| Formula | Space group | Functional | Result |
|---|---|---|---|
| α-arsenic tritelluride | C2/m, monoclinic | r²SCAN+rVV10 | modulus of rigidity (G) 18 GPa; E 45 GPa |
| SbO(AsO₄) | P2₁2₁2₁, orthorhombic | r²SCAN+rVV10 | total magnetic moment per atom 0.0 μ_B/atom |